Relaxed structures from a DFT study of a Ge vacancy near the interface of Al2O3 on Ge(001)

They can include metastable forms and reference structures, such as a clean host or a free molecule. Learned potentials proposed many of the starting structures, and made any amorphous part.

A periodic cell (Al104Ge191H8O180, charge -3, net moment 1 μB), relaxed in HSE06:
483
Lattice="11.3521 11.3521 0 -11.3521 11.3521 0 0.9681 0.4424 29.8057" pbc="T T T"
O 8.542 8.74 0.073
O -2.814 8.756 0.07
Ge -6.301 10.546 0.478
Ge 5.018 10.56 0.469
Ge -9.284 13.309 0.529
Ge 2.072 13.307 0.535
Ge -6.96 15.588 0.491
Ge 4.398 15.592 0.481
Ge -3.856 12.771 0.71
Ge 7.467 12.781 0.687
Ge -0.738 4.883 0.777
Ge 1.088 6.562 0.831
Ge -3.866 7.458 0.82
Ge -0.74 16.22 0.773
Ge 1.09 17.9 0.818
Ge -3.877 18.808 0.837
Ge -1.464 9.712 0.873
Ge -1.465 21.063 0.867
Ge -7.998 11.647 1.903
Ge 3.344 11.652 1.928
Ge -5.363 14.295 1.927
Ge 5.976 14.296 1.932
Ge 0.332 3.047 1.961
Ge 3.092 5.758 1.975
Ge -5.461 8.804 2.042
Ge 5.853 8.804 2.018
Ge 0.324 14.382 1.962
Ge 3.089 17.098 1.975
Ge -2.491 5.868 2.123
Ge 0.264 8.497 2.094
Ge -2.497 17.205 2.114
Ge 0.257 19.834 2.079
Ge -2.544 11.423 2.215
Ge 8.788 11.429 2.185
Ge -9.586 10.122 3.24
Ge 1.769 10.123 3.282
Ge -1.052 1.558 3.397
Ge -4.006 4.418 3.378
Ge -6.861 7.259 3.35
Ge 4.472 7.272 3.368
Ge -1.026 12.887 3.436
Ge -4.004 15.761 3.386
Ge 1.78 4.336 3.499
Ge -6.705 12.943 3.498
Ge 4.638 12.957 3.518
Ge 1.787 15.654 3.499
Ge -1.145 7.25 3.646
Ge -3.946 10.007 3.605
Ge 7.347 10.031 3.564
Ge -1.153 18.591 3.629
Ge -2.538 2.982 4.793
Ge -5.399 5.863 4.806
Ge -8.253 8.684 4.783
Ge 3.107 8.692 4.834
Ge -10.98 11.487 4.798
Ge -2.532 14.326 4.796
Ge -5.404 17.209 4.798
Ge 0.346 5.79 4.916
Ge -5.345 11.494 4.927
Ge 0.402 11.489 4.867
Ge 5.965 11.484 4.947
Ge -8.166 14.303 4.915
Ge 0.324 17.101 4.884
Ge 3.161 14.274 4.963
Ge -2.574 20.008 4.982
Ge -2.492 8.675 5.066
Ge -1.122 4.377 6.259
Ge -3.975 7.21 6.321
Ge 1.675 7.31 6.332
Ge -6.812 10.058 6.254
Ge 4.454 10.142 6.333
Ge -9.604 12.883 6.295
Ge -3.897 12.906 6.298
Ge 7.42 12.93 6.278
Ge -1.113 15.703 6.274
Ge -6.773 15.774 6.273
Ge 4.576 15.779 6.267
Ge -4.005 18.569 6.32
Ge 1.711 18.594 6.252
Ge -1.095 21.462 6.268
Ge -0.951 10.063 6.41
Ge 1.826 12.793 6.409
Ge 0.297 2.97 7.686
Ge -2.518 5.796 7.702
Ge 3.159 5.849 7.663
Ge -5.391 8.665 7.701
Ge 5.902 8.659 7.671
Ge -8.195 11.46 7.707
Ge -2.449 11.519 7.723
Ge 8.832 11.507 7.706
Ge -5.349 14.34 7.68
Ge 0.289 14.267 7.684
Ge 5.972 14.34 7.693
Ge -2.54 17.133 7.677
Ge 3.138 17.177 7.686
Ge 0.281 19.998 7.682
Ge 0.583 8.814 8.022
Ge 2.919 11.195 8.02
Ge 4.511 12.849 9.02
Ge -1.109 1.57 9.122
Ge -3.941 4.384 9.095
Ge 1.719 4.423 9.091
Ge -6.808 7.246 9.102
Ge -1.08 7.257 9.075
Ge 4.471 7.306 9.133
Ge -3.922 10.074 9.1
Ge 7.355 10.073 9.087
Ge -6.771 12.902 9.109
Ge -3.94 15.737 9.116
Ge 1.708 15.725 9.089
Ge -1.145 18.571 9.112
Ge 1.708 21.407 9.09
Ge -1.035 12.864 9.207
Ge 2.784 8.856 10.125
Ge 0.593 11.249 10.185
Ge 5.964 5.851 10.439
Ge 3.105 2.945 10.511
Ge -2.519 8.634 10.537
Ge 8.767 8.645 10.521
Ge -5.321 11.51 10.545
Ge 5.956 11.521 10.522
Ge 11.677 11.494 10.505
Ge -2.529 14.306 10.528
Ge 3.111 14.255 10.499
Ge 8.787 14.309 10.535
Ge 0.302 17.158 10.535
Ge 5.997 17.182 10.478
Ge 3.102 19.993 10.511
Ge 0.289 5.825 10.55
Ge 4.372 10.04 11.71
Ge 4.581 4.398 11.818
Ge -1.02 10.171 11.752
Ge 4.556 15.737 11.801
Ge -1.112 4.342 11.925
Ge 7.329 7.21 11.948
Ge 1.735 7.351 11.864
Ge -6.831 10.085 11.871
Ge 10.216 10.109 11.869
Ge 1.624 12.799 11.879
Ge -1.118 15.713 11.948
Ge 1.702 1.524 12.006
Ge -3.989 7.231 11.956
Ge -3.901 12.921 12.023
Ge 7.412 12.889 11.994
Ge 1.691 18.615 11.976
Ge 3.148 5.798 13.186
Ge 5.784 8.683 13.206
Ge -2.518 5.777 13.322
Ge -5.48 8.677 13.314
Ge 0.256 8.772 13.294
Ge -2.382 11.43 13.334
Ge 3.128 11.443 13.314
Ge -5.405 14.403 13.331
Ge 5.937 14.398 13.294
Ge -2.556 17.12 13.342
Ge 3.183 17.121 13.252
Ge 0.257 20.122 13.345
Ge 0.162 2.853 13.43
Ge -8.19 11.433 13.408
Ge 8.917 11.488 13.405
Ge 0.262 14.231 13.379
Ge 1.74 4.338 14.561
Ge -4.011 10.126 14.615
Ge 7.285 10.074 14.557
Ge 1.8 15.667 14.642
Ge 4.48 7.184 14.695
Ge -1.173 7.339 14.664
Ge 4.635 12.836 14.676
Ge -1.189 18.669 14.673
Ge -6.694 12.867 14.755
Ge -3.874 15.626 14.846
Ge 7.461 15.667 14.77
Ge 4.475 18.557 14.751
Ge 1.685 10.116 14.855
Ge 1.644 21.495 14.905
Ge -1.056 12.822 14.979
Ge 10.099 12.949 15.125
Ge 0.4 5.912 15.813
Ge 0.403 17.254 15.816
Ge 2.978 2.781 16.018
Ge -5.09 6.048 15.983
Ge 6.262 6.05 15.974
Ge -2.818 8.583 16.028
Ge 8.512 8.577 16.016
Ge 6.423 11.841 15.951
Ge -4.819 11.956 15.988
Ge 2.804 8.335 16.129
Ge 3.109 14.13 16.089
Ge -3.012 13.702 16.182
Ge 2.778 19.706 16.152
Ge 7.92 13.81 16.373
Ge 0.537 0.4 16.55
Ge 0.664 11.721 16.543
O -3.901 7.238 16.673
O 7.442 7.232 16.69
O 1.511 7.052 16.817
O 1.486 18.424 16.818
H -0.297 5.219 17.003
H -0.313 16.571 17
O 1.707 1.886 17.068
O 1.782 13.227 17.075
H 5.892 11.46 17.319
O -2.262 9.476 17.392
O 9.059 9.498 17.365
H -5.233 11.602 17.408
O 6.376 14.486 17.383
O 3.387 3.632 17.543
O -7.781 9.112 17.475
O 3.574 9.101 17.464
O -5.161 14.637 17.514
O 3.578 14.874 17.642
O 5.645 5.926 17.674
O 5.774 17.188 17.713
O -2.619 13.799 17.935
O 0.35 10.98 18.068
O 8.698 13.668 18.058
O 0.338 22.317 18.072
O -4.887 9.139 18.188
O 6.458 9.158 18.205
Al -6.376 15.645 18.184
Al 5.245 15.566 18.392
Al 1.794 3.148 18.547
Al -4.759 7.338 18.527
Al 6.574 7.357 18.526
Al 0.985 6.747 18.577
Al 1.855 14.489 18.56
Al 0.977 18.093 18.573
Al -6.574 9.169 18.684
Al 4.765 9.17 18.684
O 1.694 5.099 18.838
O 1.697 16.438 18.785
Al -4.348 13.819 18.881
O 0.038 3.067 18.982
Al -3.016 9.343 18.989
Al 8.34 9.354 18.98
Al 7.041 13.753 18.973
O 0.08 14.395 18.962
O 1.251 8.309 19.19
O -5.57 12.631 19.223
O 5.783 12.609 19.214
O 1.251 19.651 19.2
O -0.604 6.187 19.333
O -0.614 17.544 19.316
O -3.223 7.551 19.387
Al 0.338 9.768 19.375
O -3.235 18.914 19.38
Al 0.334 21.107 19.372
Al -1.478 13.562 19.497
Al 9.848 13.571 19.538
O -6.299 7.671 19.572
O 5.048 7.681 19.582
O 6.594 15.289 19.733
O 4.448 4.686 19.791
O -1.292 9.142 19.834
O 4.359 16.124 19.823
O -1.302 20.489 19.82
O -6.906 10.391 19.914
O 4.454 10.385 19.926
Al -0.148 4.572 20.049
O 7.711 10.641 20.045
Al -0.186 15.907 20.011
O -3.668 10.594 20.066
O -3.153 13.108 20.121
O -4.445 15.156 20.092
O 2.497 2.992 20.191
Al -5.327 11.291 20.205
Al 6.028 11.273 20.204
O 2.499 14.357 20.22
Al 2.754 4.884 20.326
Al -1.569 7.418 20.319
O 8.101 13.234 20.348
Al 2.695 16.271 20.313
Al -1.587 18.763 20.32
O -1.035 12.029 20.56
O 10.254 12.046 20.554
O -1.626 15.072 20.605
O -1.588 3.729 20.691
O 1.377 10.673 20.689
O 1.35 22.033 20.685
O 2.984 6.527 21.079
Al -8.259 10.469 21.076
Al 3.107 10.463 21.091
Al 5.614 15.777 21.13
O 2.942 17.91 21.087
Al -5.7 15.76 21.165
O 1.04 16.302 21.248
O 1.083 4.922 21.29
Al 4.538 7.497 21.275
Al -2.77 11.685 21.269
Al -3.185 14.553 21.328
Al 4.512 18.836 21.255
Al 8.531 11.656 21.35
Al 0.305 11.777 21.649
Al 11.614 11.78 21.642
Al 8.396 14.463 21.607
O 5.63 6.112 21.687
O -0.175 7.336 21.712
O 5.649 17.476 21.694
O -0.211 18.703 21.715
O -2.577 6.983 21.816
O -2.597 18.314 21.817
Al 2.707 2.39 21.863
Al 1.411 6.57 21.915
Al 2.739 13.741 21.868
Al 1.37 17.937 21.91
O -7.84 8.985 21.999
O 3.511 8.974 22.008
O -5.145 11.486 21.985
O 6.269 11.503 21.98
O -7.929 12.002 22.009
O 3.46 11.997 22.008
O -5.111 8.509 22.114
O 6.237 8.467 22.131
O 4.571 14.642 22.062
O -6.834 14.688 22.059
O 0.956 1.888 22.307
Al 7.06 6.915 22.305
Al -4.284 6.982 22.277
O 0.994 13.231 22.322
O 7.261 15.569 22.33
O -2.739 13.113 22.425
O -4.082 15.638 22.435
O -2.844 10.377 22.648
O 8.802 13.013 22.572
O 8.493 10.322 22.672
Al -1.31 7.106 23.047
Al 6.758 9.837 23.109
Al -4.593 9.897 23.068
O 11.271 10.877 23.147
Al -6.478 11.934 23.061
Al 4.917 11.941 23.051
Al -1.336 18.433 23.054
O -0.065 10.89 23.154
O 2.557 3.235 23.498
O 2.582 14.598 23.495
O 1.723 6.677 23.577
O 1.683 18.019 23.572
Al -7.495 9.057 23.756
Al 3.85 9.061 23.767
Al -7.074 14.819 23.811
Al 4.302 14.799 23.81
O -3.965 6.439 23.946
Al -1.598 10.27 23.946
O -6.252 10.37 23.877
O 5.11 10.366 23.851
Al 0.884 2.682 24.04
Al 9.758 10.234 23.958
Al 0.894 14.032 24.035
O -3.977 17.8 23.992
Al -2.541 13.217 24.127
Al 7.11 15.938 24.089
O -0.972 5.792 24.225
O -1.348 8.469 24.155
Al -4.249 15.933 24.151
O -0.993 17.124 24.237
O -1.355 19.794 24.171
O -6.54 13.182 24.292
O 4.833 13.165 24.305
Al 8.863 13.179 24.286
O -1.058 2.887 24.406
O 4.42 7.596 24.406
O -1.08 14.224 24.363
O 4.416 18.932 24.383
O 7.369 14.11 24.543
O -6.074 16.124 24.548
O 5.303 16.116 24.524
O -8.769 10.01 24.631
O 2.587 10.019 24.642
Al 1.046 10.917 24.569
O -3.998 14.099 24.608
Al 1.042 22.253 24.556
Al 0.772 5.926 24.721
Al 0.749 17.261 24.723
O -4.213 9.129 24.809
O 7.13 9.119 24.844
O -2.332 11.625 24.925
O 1.306 1.225 25.041
O 9.032 11.552 24.977
O 1.317 12.589 25.056
O 0.85 4.238 25.175
O 0.848 15.57 25.168
Al -1.407 4.39 25.376
Al -3.723 7.481 25.356
Al 7.631 7.474 25.394
Al -1.434 15.706 25.363
Al 4.894 17.684 25.44
Al 4.894 6.341 25.455
O -3.188 4.697 25.649
O -0.145 10.069 25.574
O -0.14 21.406 25.575
O -3.202 16.044 25.698
Al -0.645 8.263 25.923
Al -0.645 19.602 25.934
Al -6.182 12.825 26.034
O 0.664 6.99 26.129
O -4.779 11.738 26.14
Al 5.18 12.809 26.05
O 0.662 18.333 26.128
Al -4.936 9.988 26.24
O 6.585 11.719 26.167
Al 6.416 9.969 26.28
Al 7.314 14.576 26.297
O -2.319 7.649 26.39
Al -8.106 10.149 26.355
Al 3.239 10.148 26.372
O -7.64 11.939 26.442
Al -4.054 14.566 26.352
O -2.313 18.992 26.417
O -5.015 6.881 26.459
O 6.33 6.889 26.488
O 3.718 11.936 26.459
O 2.742 3.1 26.66
O 3.76 5.876 26.732
Al -2.953 11.7 26.673
Al 8.403 11.657 26.709
Al -9.24 12.792 26.747
O 2.754 14.456 26.669
O 3.759 17.226 26.722
Al 2.12 12.798 26.768
O 8.534 13.479 26.846
O -5.713 14.324 26.817
O 5.685 14.305 26.806
O -6.474 9.607 26.928
O 4.87 9.606 26.948
Al 0.892 15.179 26.949
Al 0.901 3.835 26.953
O -0.91 4.047 27.037
O 2.752 8.506 26.967
O -2.884 13.487 27.004
O -0.919 15.37 27.021
O 2.754 19.862 26.957
O -9.664 10.974 27.211
O 1.689 10.973 27.218
Al 2.136 6.835 27.277
O -3.432 9.982 27.282
O 7.915 9.956 27.322
Al 2.133 18.194 27.265
Al -0.09 10.568 27.427
Al -0.089 21.915 27.431
O 0.57 2.16 27.469
O -1.361 11.743 27.519
O 0.583 13.516 27.497
Al 3.445 4.347 27.622
O -0.653 8.906 27.637
O 9.98 11.729 27.567
Al 3.42 15.717 27.634
O -0.643 20.253 27.645
Al 10.131 13.617 27.749
Al -1.222 13.61 27.774
O 1.742 16.45 27.846
O 1.758 5.09 27.857
Al -2.384 8.683 27.926
Al 8.982 8.664 27.956
Al -4.959 6.831 28.272
Al 6.387 6.83 28.295
Al 3.864 8.612 28.439
Al 3.873 19.968 28.423
O -3.36 7.487 28.892
H -5.753 10.461 28.938
H 5.554 10.494 28.926
O -5.117 16.552 28.892
O 6.241 16.556 28.882
O -3.36 18.822 28.912
O 2.536 7.324 28.98
O -6.113 7.793 29.044
Al -9.222 11.048 28.982
Al 2.121 11.049 28.993
O -8.774 12.724 28.997
O 2.594 12.719 29.001
O 2.541 18.676 28.97
O 5.236 7.798 29.065
H -0.345 5.031 29.21
H -0.345 16.377 29.204
O 0.406 10.789 29.288
O 0.419 22.129 29.288
O 3.953 3.77 29.366
O -8.053 9.934 29.423
O 3.284 9.929 29.438
O 9.561 13.94 29.393
O 3.947 15.134 29.365
O -1.713 13.91 29.453
O -4.034 12.095 29.728
O 7.294 12.1 29.706

A periodic cell (Al104Ge191H8O180, charge -4), relaxed in HSE06:
483
Lattice="11.3521 11.3521 0 -11.3521 11.3521 0 0.9681 0.4424 29.8057" pbc="T T T"
O 8.537 8.742 0.07
O -2.825 8.752 0.06
Ge -6.325 10.558 0.459
Ge 5.014 10.563 0.467
Ge -9.297 13.31 0.524
Ge 2.063 13.308 0.53
Ge -6.968 15.589 0.492
Ge 4.39 15.592 0.481
Ge -3.869 12.771 0.703
Ge 7.46 12.782 0.687
Ge -0.749 4.883 0.773
Ge 1.078 6.562 0.83
Ge -3.88 7.456 0.817
Ge 7.469 7.459 0.839
Ge -0.752 16.232 0.767
Ge 1.081 17.906 0.819
Ge -1.475 9.709 0.871
Ge -1.472 21.066 0.87
Ge -8.008 11.658 1.906
Ge 3.334 11.652 1.923
Ge -5.371 14.297 1.928
Ge 5.968 14.296 1.931
Ge 0.306 14.386 1.947
Ge 0.319 3.046 1.957
Ge 3.082 5.756 1.974
Ge -5.495 8.803 2.01
Ge 5.845 8.806 2.017
Ge 3.077 17.095 1.975
Ge -2.503 5.866 2.116
Ge 0.25 8.495 2.093
Ge -2.506 17.209 2.118
Ge 0.248 19.837 2.084
Ge -2.563 11.422 2.205
Ge 8.779 11.43 2.188
Ge -9.593 10.127 3.243
Ge -6.872 7.256 3.346
Ge 1.754 10.127 3.279
Ge -1.062 1.56 3.4
Ge -4.015 4.417 3.378
Ge 4.461 7.274 3.364
Ge -1.044 12.893 3.418
Ge -4.016 15.766 3.39
Ge 1.764 4.336 3.496
Ge -6.718 12.955 3.505
Ge 4.629 12.955 3.514
Ge 1.773 15.651 3.491
Ge -1.164 7.247 3.64
Ge -3.99 10.005 3.572
Ge 7.338 10.031 3.567
Ge -1.162 18.592 3.636
Ge -2.547 2.985 4.799
Ge -5.411 5.858 4.808
Ge 5.936 5.864 4.802
Ge -8.259 8.684 4.784
Ge 3.092 8.687 4.827
Ge -10.987 11.492 4.803
Ge 0.369 11.493 4.848
Ge -2.544 14.327 4.793
Ge 0.34 5.797 4.914
Ge -5.357 11.499 4.922
Ge 5.951 11.48 4.949
Ge -8.175 14.32 4.922
Ge 0.315 17.097 4.885
Ge -2.541 8.681 5.022
Ge 3.145 14.269 4.954
Ge -2.585 20.009 4.989
Ge -1.131 4.385 6.257
Ge 4.558 4.45 6.289
Ge -3.982 7.206 6.313
Ge 7.333 7.221 6.332
Ge 1.633 7.341 6.333
Ge -1.001 10.04 6.349
Ge -6.816 10.059 6.254
Ge 4.437 10.135 6.329
Ge -9.61 12.892 6.299
Ge -3.909 12.911 6.3
Ge 7.408 12.928 6.279
Ge -1.12 15.696 6.278
Ge 4.567 15.765 6.264
Ge 1.707 18.589 6.252
Ge -1.101 21.463 6.271
Ge 1.814 12.781 6.388
Ge 0.294 2.983 7.689
Ge -2.51 5.814 7.711
Ge 3.141 5.898 7.675
Ge -5.392 8.664 7.699
Ge 5.88 8.659 7.687
Ge -8.198 11.465 7.707
Ge -2.449 11.514 7.7
Ge 8.825 11.509 7.711
Ge 0.285 14.25 7.679
Ge 5.952 14.319 7.706
Ge -5.359 14.354 7.677
Ge -2.548 17.13 7.677
Ge 3.135 17.168 7.685
Ge 0.278 19.995 7.682
Ge 0.593 8.953 7.974
Ge 2.849 11.143 7.997
Ge -1.042 7.308 9.028
Ge 4.479 12.803 9.012
Ge -1.11 1.575 9.121
Ge -3.944 4.382 9.082
Ge 1.718 4.443 9.092
Ge -6.808 7.241 9.099
Ge -3.917 10.076 9.093
Ge 7.348 10.073 9.091
Ge -6.773 12.909 9.109
Ge -3.939 15.732 9.124
Ge 1.707 15.709 9.086
Ge -1.146 18.566 9.114
Ge 1.708 21.407 9.088
Ge 4.437 7.347 9.183
Ge -1.01 12.821 9.205
Ge 2.77 8.958 10.183
Ge 0.642 11.19 10.187
Ge 5.96 5.862 10.431
Ge 3.107 2.959 10.509
Ge 0.304 5.872 10.54
Ge -2.505 8.632 10.521
Ge 8.766 8.643 10.523
Ge -5.318 11.511 10.539
Ge 5.95 11.514 10.536
Ge 11.678 11.497 10.503
Ge 3.11 14.235 10.498
Ge -2.51 14.282 10.51
Ge 8.792 14.321 10.534
Ge 0.303 17.147 10.531
Ge 5.999 17.176 10.473
Ge 3.103 19.99 10.508
Ge 4.589 4.405 11.822
Ge 4.415 10.008 11.76
Ge -1.006 10.158 11.753
Ge 4.559 15.725 11.794
Ge -1.097 4.367 11.907
Ge -3.981 7.231 11.943
Ge 1.779 7.364 11.877
Ge -6.828 10.085 11.867
Ge 10.221 10.107 11.867
Ge 1.634 12.774 11.887
Ge -1.111 15.694 11.943
Ge 1.706 1.53 12
Ge 7.337 7.201 11.954
Ge -3.891 12.917 12.018
Ge 7.421 12.891 11.988
Ge 1.693 18.608 11.971
Ge 3.154 5.795 13.203
Ge 5.826 8.684 13.243
Ge 3.189 17.114 13.245
Ge -2.512 5.781 13.317
Ge -5.472 8.675 13.305
Ge 0.269 8.76 13.301
Ge -2.371 11.423 13.327
Ge 3.156 11.437 13.327
Ge -5.395 14.401 13.324
Ge 5.944 14.394 13.296
Ge -2.546 17.106 13.336
Ge 0.262 20.117 13.343
Ge 0.168 2.867 13.42
Ge -8.187 11.435 13.405
Ge 8.93 11.493 13.404
Ge 0.277 14.217 13.377
Ge 1.752 4.33 14.57
Ge -4.001 10.12 14.609
Ge 7.322 10.073 14.58
Ge 1.811 15.66 14.641
Ge 4.5 7.176 14.707
Ge -1.165 7.334 14.668
Ge 4.65 12.834 14.689
Ge 4.481 18.555 14.742
Ge -1.179 18.656 14.671
Ge -6.685 12.867 14.752
Ge -3.863 15.619 14.847
Ge 7.468 15.669 14.766
Ge 1.699 10.112 14.857
Ge 1.647 21.494 14.902
Ge -1.045 12.811 14.978
Ge 10.113 12.957 15.118
Ge 0.409 5.905 15.816
Ge 0.417 17.247 15.813
Ge 2.985 2.773 16.024
Ge -5.087 6.046 15.982
Ge 6.276 6.043 15.982
Ge -2.81 8.578 16.026
Ge 8.537 8.57 16.029
Ge 6.444 11.845 15.958
Ge -4.81 11.95 15.981
Ge 2.82 8.333 16.131
Ge 3.122 14.129 16.093
Ge 2.785 19.705 16.146
Ge -2.999 13.692 16.178
Ge 7.939 13.814 16.367
Ge 0.676 11.713 16.542
Ge 0.542 0.4 16.552
O -3.905 7.241 16.678
O 7.455 7.23 16.702
O 1.519 7.05 16.82
O 1.494 18.422 16.819
H -0.284 5.217 17.012
H -0.301 16.568 16.999
O 1.719 1.877 17.081
O 1.793 13.225 17.081
H 5.925 11.467 17.331
O -2.26 9.474 17.393
O 9.086 9.479 17.387
H -5.226 11.588 17.397
O 6.382 14.489 17.387
O 3.392 3.629 17.549
O -7.776 9.109 17.474
O 3.58 9.1 17.474
O -5.16 14.634 17.517
O 3.583 14.877 17.648
O 5.659 5.921 17.685
O 5.775 17.188 17.714
O -2.615 13.794 17.936
O 0.356 10.978 18.073
O 8.706 13.672 18.06
O 0.338 22.317 18.076
O -4.883 9.141 18.195
O 6.47 9.158 18.213
Al -6.371 15.644 18.188
Al 5.25 15.566 18.392
Al 1.801 3.144 18.549
Al -4.755 7.338 18.522
Al 6.585 7.354 18.527
Al 0.989 6.745 18.573
Al 1.86 14.483 18.558
Al 0.979 18.093 18.569
Al -6.572 9.169 18.684
Al 4.776 9.17 18.687
O 1.698 5.098 18.843
O 1.696 16.436 18.79
Al -4.345 13.817 18.88
O 0.045 3.066 18.985
Al -3.016 9.343 18.987
Al 8.345 9.351 18.989
Al 7.046 13.755 18.97
O 0.085 14.392 18.962
O 1.252 8.304 19.198
O -5.569 12.635 19.231
O 5.786 12.615 19.225
O 1.251 19.65 19.201
O -0.601 6.186 19.333
O -0.61 17.544 19.32
O -3.221 7.55 19.387
Al 0.341 9.766 19.374
O -3.229 18.912 19.392
Al 0.335 21.106 19.373
Al -1.475 13.56 19.493
Al 9.853 13.572 19.537
O -6.297 7.67 19.572
O 5.056 7.681 19.585
O 6.602 15.29 19.739
O 4.451 4.685 19.796
O -1.29 9.141 19.835
O 4.364 16.122 19.825
O -1.297 20.491 19.839
O -6.903 10.391 19.915
O 4.461 10.385 19.93
Al -0.144 4.572 20.049
Al -0.178 15.905 20.008
O -3.664 10.595 20.067
O 7.715 10.642 20.051
O -3.149 13.108 20.123
O -4.44 15.157 20.093
O 2.501 2.993 20.196
Al -5.323 11.29 20.205
Al 6.033 11.276 20.209
O 2.502 14.354 20.221
Al 2.756 4.884 20.327
Al -1.567 7.417 20.317
O 8.107 13.232 20.345
Al 2.699 16.268 20.312
Al -1.581 18.762 20.325
O -1.031 12.028 20.56
O 10.26 12.047 20.558
O -1.62 15.072 20.603
O -1.585 3.731 20.69
O 1.381 10.671 20.691
O 1.354 22.033 20.688
O 2.988 6.526 21.082
Al -8.256 10.469 21.076
Al 3.111 10.462 21.091
Al 5.617 15.776 21.131
O 2.945 17.908 21.088
Al -5.695 15.759 21.166
O 1.084 4.923 21.293
Al 4.542 7.496 21.275
Al -2.766 11.686 21.269
Al 8.541 11.657 21.35
Al -3.179 14.554 21.326
O 1.045 16.296 21.252
Al 4.515 18.835 21.254
Al 0.308 11.775 21.648
Al 11.62 11.78 21.644
Al 8.396 14.465 21.601
O 5.633 6.111 21.691
O -0.174 7.336 21.712
O 5.651 17.475 21.696
O -0.205 18.699 21.721
O -2.575 6.98 21.815
O -2.592 18.313 21.823
Al 2.713 2.389 21.865
Al 1.412 6.572 21.913
Al 2.739 13.74 21.869
Al 1.374 17.931 21.913
O -7.838 8.984 21.999
O 3.514 8.973 22.009
O -5.141 11.485 21.985
O 6.268 11.5 21.986
O -7.925 12.001 22.01
O 3.461 11.996 22.009
O -5.108 8.509 22.113
O 6.242 8.468 22.133
O 4.573 14.642 22.064
O -6.824 14.683 22.063
O 0.962 1.887 22.312
Al 7.064 6.916 22.306
Al -4.281 6.981 22.276
O 0.996 13.229 22.323
O 7.263 15.569 22.332
O -2.734 13.113 22.425
O -4.074 15.641 22.434
O -2.842 10.375 22.647
O 8.8 13.016 22.571
O 8.498 10.325 22.675
Al -1.309 7.105 23.045
Al 6.76 9.84 23.109
Al -4.59 9.896 23.067
Al -6.473 11.934 23.06
Al 4.915 11.939 23.054
Al -1.333 18.433 23.058
O -0.062 10.89 23.154
O 11.274 10.88 23.151
O 2.562 3.235 23.499
O 2.583 14.596 23.496
O 1.721 6.679 23.576
O 1.689 18.013 23.575
Al -7.495 9.058 23.757
Al 3.851 9.059 23.769
Al -7.068 14.816 23.814
Al 4.303 14.798 23.811
O -3.963 6.438 23.945
Al -1.596 10.269 23.946
O -6.251 10.369 23.875
O 5.11 10.364 23.854
Al 0.889 2.682 24.044
Al 9.761 10.236 23.962
Al 0.895 14.03 24.037
O -3.976 17.802 23.993
Al -2.54 13.217 24.128
Al -4.246 15.935 24.15
Al 7.11 15.938 24.089
O -0.972 5.79 24.224
O -1.347 8.468 24.154
O -0.991 17.124 24.24
O -1.352 19.795 24.173
O -6.539 13.178 24.294
O 4.833 13.164 24.307
Al 8.863 13.18 24.284
O -1.058 2.888 24.407
O 4.42 7.592 24.405
O -1.078 14.224 24.363
O 4.416 18.932 24.382
O 7.369 14.111 24.544
O -6.071 16.123 24.549
O 5.302 16.116 24.523
O -8.769 10.011 24.631
O 2.587 10.019 24.642
Al 1.046 10.917 24.571
O -3.999 14.1 24.602
Al 1.043 22.257 24.562
Al 0.772 5.925 24.72
Al 0.75 17.259 24.726
O -4.212 9.127 24.807
O 7.132 9.121 24.844
O -2.331 11.623 24.924
O 1.307 1.227 25.048
O 9.031 11.555 24.978
O 1.318 12.589 25.059
O 0.853 4.237 25.173
O 0.849 15.569 25.169
Al -1.41 4.391 25.375
Al -3.724 7.479 25.356
Al 7.63 7.476 25.395
Al -1.434 15.705 25.363
Al 4.891 17.685 25.439
Al 4.893 6.34 25.456
O -3.19 4.698 25.649
O -0.148 10.069 25.573
O -0.143 21.409 25.576
O -3.201 16.042 25.696
Al -0.647 8.262 25.922
Al -0.647 19.603 25.936
Al -6.182 12.821 26.036
O 0.661 6.991 26.126
O -4.778 11.735 26.138
Al 5.178 12.808 26.052
O 0.66 18.335 26.128
Al -4.935 9.985 26.239
O 6.583 11.72 26.168
Al 6.416 9.969 26.28
Al -4.054 14.564 26.347
Al 7.311 14.576 26.298
O -2.319 7.648 26.388
Al -8.108 10.149 26.356
Al 3.238 10.148 26.373
O -7.641 11.938 26.446
O -2.314 18.993 26.418
O -5.017 6.879 26.455
O 6.33 6.888 26.487
O 3.717 11.936 26.461
O 2.74 3.102 26.665
O 3.756 5.877 26.731
Al -2.953 11.697 26.672
Al 8.401 11.659 26.712
O 2.751 14.456 26.672
O 3.756 17.226 26.719
Al -9.239 12.793 26.762
Al 2.119 12.797 26.777
O 8.531 13.481 26.85
O -5.709 14.318 26.815
O 5.682 14.305 26.805
O -6.475 9.604 26.919
O 4.869 9.604 26.942
Al 0.89 15.179 26.95
Al 0.898 3.835 26.951
O -0.913 4.049 27.034
O 2.749 8.506 26.964
O -2.879 13.486 26.988
O -0.919 15.373 27.021
O 2.752 19.861 26.955
O -9.667 10.972 27.212
O 1.686 10.971 27.217
Al 2.131 6.837 27.276
O -3.432 9.978 27.28
O 7.915 9.957 27.321
Al 2.13 18.194 27.266
Al -0.093 10.567 27.429
Al -0.091 21.916 27.435
O 0.567 2.163 27.473
O -1.364 11.74 27.521
O 0.578 13.516 27.496
Al 3.437 4.352 27.628
O -0.653 8.904 27.635
O 9.979 11.731 27.566
Al 3.418 15.718 27.636
O -0.645 20.253 27.645
Al -1.226 13.61 27.774
Al 10.128 13.619 27.753
O 1.739 16.451 27.844
O 1.751 5.094 27.853
Al -2.384 8.68 27.93
Al 8.98 8.665 27.96
Al -4.962 6.828 28.269
Al 6.385 6.828 28.296
Al 3.859 8.609 28.439
Al 3.868 19.964 28.423
O -3.363 7.479 28.884
H -5.789 10.509 28.908
H 5.554 10.497 28.922
O -5.126 16.55 28.889
O 6.229 16.554 28.876
O -3.363 18.821 28.911
O 2.531 7.325 28.977
O -6.113 7.797 29.037
Al -9.226 11.045 28.984
Al 2.116 11.047 28.995
O -8.773 12.72 28.986
O 2.589 12.718 28.991
O 2.538 18.676 28.969
O 5.232 7.798 29.06
H -0.351 5.031 29.203
H -0.358 16.401 29.195
O 0.401 10.786 29.286
O 0.415 22.13 29.289
O 3.943 3.771 29.363
O -8.057 9.931 29.421
O 3.283 9.929 29.43
O -1.729 13.917 29.445
O 9.557 13.942 29.393
O 3.941 15.134 29.36
O -4.049 12.101 29.714
O 7.293 12.1 29.699
